Calculated properties

Q: What does PBEsol on r2SCAN geometries give for the model's 14 Hf atoms bonded to six O in the monoclinic HfO2(001) in a stack of monoclinic HfO2(001) film with TaN(001) top and bottom electrodes (remark: atoms' shifts narrowly missed their lab check; one small model of the interface; the stack has a lower, rebuilt form; the shift's zero is unsure by a few tenths of an eV; the frozen core made Hf's shifts 21% too large in test molecules)?
A: The mean initial-state Hf 4f binding-energy shift (relative to the mean line 3 to 5.5 Å from the metal in the monoclinic HfO2(001)) is -0.12 eV, the lowest initial-state Hf 4f binding-energy shift (relative to the mean line 3 to 5.5 Å from the metal in the monoclinic HfO2(001)) is -0.93 eV and the highest initial-state Hf 4f binding-energy shift (relative to the mean line 3 to 5.5 Å from the metal in the monoclinic HfO2(001)) is 0.59 eV.

Q: What does PBEsol on HSE06 geometries give for the model's 24 Hf atoms bonded to six O in the amorphous HfO2 in a stack of overlayer of HfO2 on (001)-oriented GaAs terminated by gallium atoms (remark: atoms' shifts narrowly missed their lab check; one small model of the interface; the frozen core made Hf's shifts 21% too large in test molecules)?
A: The mean initial-state Hf 4f binding-energy shift (relative to the mean line inside the amorphous HfO2) is -0.04 eV, the lowest initial-state Hf 4f binding-energy shift (relative to the mean line inside the amorphous HfO2) is -0.58 eV and the highest initial-state Hf 4f binding-energy shift (relative to the mean line inside the amorphous HfO2) is 0.37 eV.

Task: estimate the PBEsol on r2SCAN geometries result for the model's 20 Hf atoms bonded to seven O in the orthorhombic Hf0.5Zr0.5O2 in a stack of orthorhombic Hf0.5Zr0.5O2 capacitor with W(001) electrodes (remark: atoms' shifts narrowly missed their lab check; one small model of the interface; the shift's zero is unsure by a few tenths of an eV; the frozen core made Hf's shifts 21% too large in test molecules).
Answer: mean initial-state Hf 4f binding-energy shift (relative to the mean line 3 to 5.5 Å from the metal in the orthorhombic Hf0.5Zr0.5O2) -0.04 eV, lowest initial-state Hf 4f binding-energy shift (relative to the mean line 3 to 5.5 Å from the metal in the orthorhombic Hf0.5Zr0.5O2) -0.46 eV and highest initial-state Hf 4f binding-energy shift (relative to the mean line 3 to 5.5 Å from the metal in the orthorhombic Hf0.5Zr0.5O2) 0.29 eV

Task: estimate the PBEsol on HSE06 geometries result for the model's 20 Hf atoms bonded to six O in the amorphous HfO2 in a stack of amorphous HfO2 on an amorphous SiO2 substrate (structural model 2) (remark: atoms' shifts narrowly missed their lab check; one small model of the interface; the frozen core made Hf's shifts 21% too large in test molecules).
Answer: mean initial-state Hf 4f binding-energy shift (relative to the mean line inside the amorphous HfO2) -0.02 eV, lowest initial-state Hf 4f binding-energy shift (relative to the mean line inside the amorphous HfO2) -0.63 eV and highest initial-state Hf 4f binding-energy shift (relative to the mean line inside the amorphous HfO2) 0.42 eV

Task: estimate the PBEsol on r2SCAN geometries result for the model's 2 Hf atoms bonded to six O and one Al in the monoclinic HfO2(001) in a stack of monoclinic HfO2(001) film with Ti3AlC(001) top and bottom electrodes (remark: atoms' shifts narrowly missed their lab check; one small model of the interface; the stack's own moments are left out; the shift's zero is unsure by a few tenths of an eV; the frozen core made Hf's shifts 21% too large in test molecules).
Answer: mean initial-state Hf 4f binding-energy shift (relative to the mean line 3 to 5.5 Å from the metal in the monoclinic HfO2(001)) -0.09 eV, lowest initial-state Hf 4f binding-energy shift (relative to the mean line 3 to 5.5 Å from the metal in the monoclinic HfO2(001)) -0.16 eV and highest initial-state Hf 4f binding-energy shift (relative to the mean line 3 to 5.5 Å from the metal in the monoclinic HfO2(001)) -0.03 eV

Task: estimate the PBEsol on r2SCAN geometries result for the model's 2 Hf atoms bonded to five O in the amorphous HfO2 in a stack of TiN(001)/amorphous HfO2/TiN(001) with an excess of 5.2 O atoms nm⁻² (remark: atoms' shifts narrowly missed their lab check; one small model of the interface; the stack has a lower, rebuilt form; the shift's zero is unsure by a few tenths of an eV; the frozen core made Hf's shifts 21% too large in test molecules).
Answer: mean initial-state Hf 4f binding-energy shift (relative to the mean line 3 to 5.5 Å from the metal in the amorphous HfO2) -0.02 eV, lowest initial-state Hf 4f binding-energy shift (relative to the mean line 3 to 5.5 Å from the metal in the amorphous HfO2) -0.08 eV and highest initial-state Hf 4f binding-energy shift (relative to the mean line 3 to 5.5 Å from the metal in the amorphous HfO2) 0.04 eV

Q: What does PBEsol on HSE06 geometries give for the model's 3 Hf atoms bonded to eight O in the amorphous HfO2 in a stack of HfO2 on (001) germanium (remark: atoms' shifts narrowly missed their lab check; one small model of the interface; the frozen core made Hf's shifts 21% too large in test molecules)?
A: The mean initial-state Hf 4f binding-energy shift (relative to the mean line inside the amorphous HfO2) is 0.32 eV, the lowest initial-state Hf 4f binding-energy shift (relative to the mean line inside the amorphous HfO2) is 0.25 eV and the highest initial-state Hf 4f binding-energy shift (relative to the mean line inside the amorphous HfO2) is 0.42 eV.

Q: What does PBEsol on HSE06+D3(BJ) geometries give for the model's 22 Hf atoms bonded to seven O in the amorphous HfO2 in a stack of 1L MoS2 covered by amorphous HfO2 (remark: atoms' shifts narrowly missed their lab check; one small model of the interface; the frozen core made Hf's shifts 21% too large in test molecules)?
A: The mean initial-state Hf 4f binding-energy shift (relative to the mean line inside the amorphous HfO2) is 0.05 eV, the lowest initial-state Hf 4f binding-energy shift (relative to the mean line inside the amorphous HfO2) is -0.45 eV and the highest initial-state Hf 4f binding-energy shift (relative to the mean line inside the amorphous HfO2) is 0.49 eV.

Q: What does PBEsol on HSE06 geometries give for the model's 6 Hf atoms bonded to five O in the amorphous HfO2 in a stack of (110) silicon with HfO2 over an interlayer of SiO2 (remark: atoms' shifts narrowly missed their lab check; one small model of the interface; the frozen core made Hf's shifts 21% too large in test molecules)?
A: The mean initial-state Hf 4f binding-energy shift (relative to the mean line inside the amorphous HfO2) is -0.04 eV, the lowest initial-state Hf 4f binding-energy shift (relative to the mean line inside the amorphous HfO2) is -0.42 eV and the highest initial-state Hf 4f binding-energy shift (relative to the mean line inside the amorphous HfO2) is 0.62 eV.

Q: What does PBEsol on r2SCAN geometries give for the model's 49 Hf atoms bonded to seven O in the monoclinic HfO2(010) in a stack of Mo(110)/m-HfO2(010)/Mo(110) MIM structure with 5.6 added oxygen atoms per nm² (remark: atoms' shifts narrowly missed their lab check; one small model of the interface; the shift's zero is unsure by a few tenths of an eV; the frozen core made Hf's shifts 21% too large in test molecules)?
A: The mean initial-state Hf 4f binding-energy shift (relative to the mean line 3 to 5.5 Å from the metal in the monoclinic HfO2(010)) is 0.03 eV, the lowest initial-state Hf 4f binding-energy shift (relative to the mean line 3 to 5.5 Å from the metal in the monoclinic HfO2(010)) is -0.44 eV and the highest initial-state Hf 4f binding-energy shift (relative to the mean line 3 to 5.5 Å from the metal in the monoclinic HfO2(010)) is 0.26 eV.

Q: What does PBEsol on HSE06 geometries give for the model's 16 Hf atoms bonded to seven O in the amorphous HfO2 in a stack of HfO2 film on the GaN(0001) substrate (remark: atoms' shifts narrowly missed their lab check; one small model of the interface; the frozen core made Hf's shifts 21% too large in test molecules)?
A: The mean initial-state Hf 4f binding-energy shift (relative to the mean line inside the amorphous HfO2) is 0.05 eV, the lowest initial-state Hf 4f binding-energy shift (relative to the mean line inside the amorphous HfO2) is -0.60 eV and the highest initial-state Hf 4f binding-energy shift (relative to the mean line inside the amorphous HfO2) is 0.76 eV.